Task: estimate the PBEsol on r2SCAN geometries result for the Cr_Os defect in Os (P63/mmc).
Answer: Cr magnetic moment 0 μ_B

Q: What does RPBE on r2SCAN geometries give for Cr migration by the vacancy mechanism in Ta2N (P-31m) (on Ta's site, paired with a vacancy of Ta)?
A: The local magnetic moment on Cr in the most stable configuration is 1.67 μ_B.